{"formula": "Cd2 Cl6 Mg1", "sg": "P-31m, No. 162", "case": "2D form, 2-layer slab", "xc": "r2SCAN+D3(BJ)", "energy of cleavage [J/m^2]": 0.20}
{"formula": "S1 Se1 Sn1", "sg": "P3m1, No. 156", "case": "2D form, 5-layer slab", "xc": "LDA", "energy of cleavage [J/m^2]": 0.18}
{"formula": "3R-MoSSe", "sg": "R3m", "case": "sheet, 2 layers", "xc": "PBE+D3(BJ)", "energy of cleavage [J/m^2]": 0.61}
{"formula": "Ga1 In1 Se1 Te1", "sg": "R3m, No. 160", "case": "2D form, 3-layer slab", "xc": "PET-OMAD-S+D3(BJ) (machine-learned potential)", "energy of cleavage [J/m^2]": 0.51}
{"formula": "Hf1 S2 Se2 Sn1", "sg": "Pm, No. 6", "case": "2D form, 2-layer slab", "xc": "PBE+D3(BJ)", "energy of cleavage [J/m^2]": 0.36}
{"formula": "alpha-titanous chloride", "sg": "R-3, No. 148", "case": "2D form, 2-layer slab", "xc": "rev-vdW-DF2", "energy of cleavage [J/m^2]": 0.24}
{"formula": "monoclinic indium(II) selenide", "case": "2D form, 2-layer slab", "xc": "PBE+D3(BJ)", "energy of cleavage [J/m^2]": 0.52}
{"formula": "Bi1 Sb1 Te3", "sg": "C2/m, No. 12", "case": "2D form, 2-layer slab", "xc": "MACE-MPA-0+D3(BJ) (machine-learned potential)", "energy of cleavage [J/m^2]": 0.49}
{"formula": "In2 S1 Se1", "sg": "Cm, No. 8", "case": "2D form, 1-layer slab", "xc": "SevenNet-l3i5+D3(BJ) (machine-learned potential)", "energy of cleavage [J/m^2]": 0.27}
{"formula": "ZrAsBr", "sg": "P3m1", "case": "sheet, 3 layers", "xc": "PBE+D3(BJ)", "energy of cleavage [J/m^2]": 0.46}
{"formula": "Janus PtSSe", "case": "2D form, 3-layer slab", "xc": "PBE+D3(BJ)", "energy of cleavage [J/m^2]": 0.75}
{"formula": "S1 Se3 Sn1 Ti1", "sg": "Pm, No. 6", "case": "2D form, 2-layer slab", "xc": "PBE+D3(BJ)", "energy of cleavage [J/m^2]": 0.40}